First-principles data

When BeTe(110) [F-43m] on a GeTe(11-20) [R3m] substrate is calculated with r2SCAN+rVV10, the ideal work of separation is 0.207 J m⁻², the d<sub>min</sub> (film–substrate) is 2.51 angstrom and the interfacial dipole shift is 0.0969 eV.